DFT results

| formula | case | method | remark | result |
|---|---|---|---|---|
| bare Cu(111) slab | reaction HfCl4 → HfCl3* + Cl* at a full inhibitor layer of isopropanol (bound by iPrOH → C3H7O* + ½ H2; 3.4 per nm²), less one molecule per cell,, simulation cell cross-section 1.48 nm² | r2SCAN+rVV10 | not checked against measurements; a lower path may exist | transition-state energy (relative to the separated reactants) -0.82 eV; activation barrier (from the adsorbed state) 0.27 eV; shift of the transition-state energy by the inhibitor (inhibited less uninhibited surface, each at its best site) 0.29 eV |
| NH2- and H-passivated Si(100)-(2×1) with one of each on every dimer and the NH2 groups lined up on a single side of the row | reaction N-H* + MoCl5 → N-MoCl4* + HCl, simulation cell cross-section 1.18 nm² | optB88-vdW//r2SCAN+rVV10 | not checked against measurements; other bonds change too; the adsorbed by-product has given its proton to another atom | reaction energy (from the separated reactants to the adsorbed products) -1.43 eV; desorption energy of the gaseous product 0.77 eV |
| amorphous HfO2 surface bearing 6.7 OH groups per nm² | reaction O-H* + ZnEt2 → O-ZnEt* + C2H6 (ZnEt2 = diethylzinc) at a full inhibitor layer of butanethiol (bound by BuSH + OH* → C4H9S* + H2O; 3.3 per nm²), less one molecule per cell,, supercell area 1.19 nm², p_gas = 10 Pa | transition-state theory on HSE06-D3(BJ)//r2SCAN+rVV10 | not checked against measurements; one patch of a glass that a learned potential made; with estimated vibrations | log10 of the net rate per site in s⁻¹, ignoring competing reactions (150 °C) 1.6; log10 of the net rate per site in s⁻¹, ignoring competing reactions (250 °C) 1.2; log10 of the net rate per site in s⁻¹, ignoring competing reactions (350 °C) 0.9 |
| TiN(111) + 1 ML O (next-layer N sites) + 1/3 ML H (on O) | (benzene)(1,3-cyclohexadiene)ruthenium adsorbed, supercell area 0.93 nm², p_gas = 10 Pa | transition-state theory on r2SCAN+rVV10 | not checked against measurements | log10 of the equilibrium fractional coverage by the intact molecule, ignoring reactions (250 °C) -5.3 |
| bare Ru(0001) | reaction TiI4 → TiI3* + I* at a full inhibitor layer of aniline (bound by aniline → C6H6N* + ½ H2; 1.9 per nm²), 1.57 nm² cell, gas at 10 Pa | transition-state theory on optB88-vdW//r2SCAN+rVV10 | not checked against measurements; from a constrained structure, not a true saddle; other bonds change too; the inhibitors move aside, over an unknown barrier; with estimated vibrations | log10 of the net rate per site in s⁻¹, ignoring competing reactions (250 °C) 4.0; log10 of the net rate per site in s⁻¹, ignoring competing reactions (400 °C) 3.9; log10 of the net rate per site in s⁻¹, ignoring competing reactions (550 °C) 3.9 |
| (0001)-oriented hexagonal La2O3 with a hydroxyl-terminated surface carrying 10.0 OH sites per nm² | reaction Ru(tmm)(CO)3 → Ru(tmm)(CO)2* + CO (Ru(tmm)(CO)3 = tricarbonyl(trimethylenemethane)ruthenium), simulation cell cross-section 1.20 nm² | r2SCAN+rVV10 | other bonds change too; the slab has a lower form; the surface has many forms, and lower ones may exist | length of the new Ru-O bond in the product 2.17 Å |
| bare W(110) slab | reaction W(CO)6 → W(CO)5* + CO* at a full inhibitor layer of butanethiol (bound by BuSH → C4H9S* + ½ H2; 6.1 per nm²), less one molecule per cell,, supercell area 1.48 nm², p_gas = 10 Pa | transition-state theory on rev-vdW-DF2//r2SCAN+rVV10 | not checked against measurements; a structure isn't fully relaxed; an upper limit; from a constrained structure, not a true saddle; the final products' energy is unknown; the reference layer relaxed to a lower form; the top may be a constrained point on the way into the layer; the true top may be higher; with estimated vibrations | log10 of the net rate per site in s⁻¹, ignoring competing reactions (150 °C) -30.2; log10 of the net rate per site in s⁻¹, ignoring competing reactions (250 °C) -24.6; log10 of the net rate per site in s⁻¹, ignoring competing reactions (350 °C) -20.7 |
| bare Co(0001) slab | reaction HfCp2Me2 → C12H15Hf* + H* (by C-H scission; HfCp2Me2 = bis(cyclopentadienyl)dimethylhafnium), simulation cell cross-section 0.84 nm² | optB88-vdW//r2SCAN+rVV10 | not checked against measurements; other bonds change too | reaction energy (from the separated reactants to the adsorbed products) -1.33 eV |
| amorphous SiO2 surface bearing 4.1 OH groups per nm² | reaction [C7H5O2]* + Ru(tmm)(CO)3 → [C7H5O2]Ru(tmm)(CO)2* + CO (Ru(tmm)(CO)3 = tricarbonyl(trimethylenemethane)ruthenium) at a full inhibitor layer of benzoic acid (bound by PhCOOH + OH* → C7H5O2* + H2O; 3.4 per nm²), less one molecule per cell,, supercell area 1.45 nm², p_gas = 10 Pa | transition-state theory on optB88-vdW//r2SCAN+rVV10 | not checked against measurements; one patch of a glass that a learned potential made; the slab has a lower form; with estimated vibrations | Arrhenius activation energy of desorption of the gaseous product (250 °C) 0.14 eV; log10 of the rate constant of desorption of the gaseous product in s⁻¹ (250 °C) 11.6 |
| bare Mo(110) slab | reaction Mo(PhEt)2 → Mo(PhEt)* + PhEt* (Mo(PhEt)2 = bis(ethylbenzene)molybdenum) at a full inhibitor layer of acetylacetone (enol) (bound by Hacac → C5H7O2* + ½ H2; 3.3 per nm²), less one molecule per cell,, supercell area 1.54 nm², p_gas = 10 Pa | transition-state theory on rev-vdW-DF2//r2SCAN+rVV10 | not checked against measurements; from a constrained structure, not a true saddle; the top may be a constrained point on the way into the layer; with estimated vibrations | log10 of the rate constant of the reaction from the adsorbed state in s⁻¹ (250 °C) -14.5 |
| amorphous Al2O3 surface bearing 7.2 OH groups per nm² | diethylzinc adsorbed on a full inhibitor layer of (dimethylamino)trimethylsilane (bound by SiMe3(NMe2) + H* → SiC3H9* + C2H7N; 2.7 per nm²), less one molecule per cell,, simulation cell cross-section 1.11 nm² | HSE06-D3(BJ)//r2SCAN+rVV10 | not checked against measurements; one patch of a glass that a learned potential made; the slab has a lower form | molecular adsorption energy (negative if bound) -1.25 eV |
| (0001) face of 4H-SiC with a single hydrogen atom on every outermost silicon | reaction Si-H* + HfCp(NMe2)3 → Si-Hf(C5H5)(NMe2)2* + HNMe2 (HfCp(NMe2)3 = (cyclopentadienyl)tris(dimethylamido)hafnium), supercell area 0.98 nm², p_gas = 10 Pa | transition-state theory on ωB97M-V//r2SCAN+rVV10 | r2SCAN+rVV10 missed its lab check on sticking probabilities; from a constrained structure, not a true saddle; on the hexagonally stacked one of this polytype's two terraces; with estimated vibrations | Arrhenius activation energy of the reaction from the adsorbed state (250 °C) 1.83 eV; log10 of the rate constant of the reaction from the adsorbed state in s⁻¹ (250 °C) -7.1; log10 of the reaction probability per collision (250 °C) -19.3 |